Computed values

Crystal  System  Theory  Remark  Result
bare Si(100), with buckled dimers (p(2×2))  C atom (bonded to H and 2 C) of intact adsorbed hexafluoroacetylacetone (enol), coverage 0.85 per nm²  r2SCAN ΔSCF on r2SCAN+rVV10 geometries  not checked against measurements  initial-state part of the C 1s shift (relative to C bonded to H and 2 C in gaseous Hhfac) -0.13 eV
TiN(111) covered by 2/3 ML O + 1/3 ML OH, both on the N sites that continue the bulk lattice  C atom (in C4HF5, which has no bond to the surface; bonded to H and 2 C) of reacted hexafluorobutadiene (split into C4HF5 (with H from the slab, with no bond to the surface) and HF (with H from the slab, with no bond to the surface)), 1.08 nm⁻² coverage  r2SCAN ΔSCF on r2SCAN+rVV10 geometries  not checked against measurements; an idealized termination; other products may be lower  initial-state part of the C 1s shift (relative to C bonded to 2 C and F in gaseous C4F6, after adding the adsorbate-free surface's work function) -4.20 eV
amorphous Al₂O₃ with a surface OH density of 7.2 nm⁻²  C atom (bonded to 3 H and F) of intact adsorbed CH3F, 0.90 nm⁻² coverage  r2SCAN ΔSCF on r2SCAN+rVV10 geometries  not checked against measurements; one small patch, and a learned potential made the glass; the surface is metastable, as it has a lower form  initial-state part of the C 1s shift (relative to C bonded to 3 H and F in gaseous CH3F) 0.82 eV
Mo(110), with half a layer of O in threefold hollows (2×1)  C atom (bonded to 3 H and Si; one of 3 alike) of intact adsorbed SiHMe3, coverage 0.89 per nm²  r2SCAN ΔSCF on r2SCAN+rVV10 geometries  not checked against measurements; at best metastable, as a reacted form is lower  initial-state part of the C 1s shift (relative to C bonded to 3 H and Si in gaseous SiHMe3, after adding the adsorbate-free surface's work function) 1.04 eV
clean Ru(0001)  C atom (bonded to 3 H and C) of intact adsorbed RuCpEt(CO)2, 0.99 nm⁻² coverage  r2SCAN ΔSCF on r2SCAN+rVV10 geometries  not checked against measurements; at best metastable, as a reacted form is lower  initial-state part of the C 1s shift (relative to C bonded to 3 H and C in gaseous RuCpEt(CO)2, after adding the adsorbate-free surface's work function) 0.98 eV